Simulation summary

r²SCAN+rVV10 gives monoclinic WTe2 [No. 12] an absorption of a small sphere in water (400 to 700 nm) of 6.4 μm²/μm³ and an absorption of a small sphere in water (700 to 1350 nm) of 3.4 μm²/μm³.
r²SCAN gives Sc2Pd3Zn2 [C2/m] a resistivity times mean free path along worst axis of 18.6 ×10⁻¹⁶ Ω m².
HSE predicts that hexagonal ordered Cs0.5Rb0.5Se [No. 189] has a theoretical least direct gap of 2.10 eV, a theoretical band gap with spin-orbit coupling of 1.91 eV and a theoretical least direct gap with spin-orbit coupling of 2.01 eV.
r²SCAN gives tetragonal Co2SrAsP [No. 107] an interband ε2 (0.5 eV) of 36, an interband ε2 (0.75 eV) of 25, an interband ε2 (1 eV) of 18, an interband ε2 (1.25 eV) of 16, an interband ε2 (1.5 eV) of 14 and an interband ε2 (2 eV) of 12.